First-principles data

Calculations on the first transition state in the aqueous cleavage of the Ge-F bond of Ge(OH)3-F by HF with H3O⁺ (3 further explicit waters, etchant at 1 mol/L, its parts already together, associative path; at this point: Ge-F forms and H transfer) with ωB97M-V/SMD//B3LYP-D4 yield a Ge-F Wiberg bond order (bond to the leaving group) of 0.61, an intrinsic atomic orbital charge on the central Ge of 1.85 e, an intrinsic atomic orbital charge on the leaving F of -0.58 e and a Ge-F Wiberg bond order (forming bond) of 0.10.